Computed values

With SevenNet-0 (machine-learned potential), we obtain for TaCuN2 (No. 166) a formation energy per atom of -0.33 eV atom⁻¹.